| Crystal | Symmetry | Case | Functional | Electron affinity [eV] |
|---|---|---|---|---|
| CuNaBrI (112̄0) surface | P3m1, trigonal | 10.8 Å film | BEEF-vdW | 3.03 |
| InTe | R3̄m, rhombohedral | atomically thin sheet, 2 layers | HSE06+D3 | 3.89 |